Calculated properties

With r2SCAN+rVV10, we obtain for W(110) + 0.5 ML O (2×1, 3-fold hollow) + 10.6 Cl(ads) per nm² (surface unit cell of 1.13 nm²) (remark: a rebuilt layer, which a real surface needn't reach; from a provisional projection) a pre-modification mean ICOHP of intact back-bonds to O and W at surface W sites that receive 1 added Cl of -2.67 eV and an ICOHP_avg of unbroken back bonds to O and W (modified surface, surface W bonded to 1 added Cl) of -2.71 eV.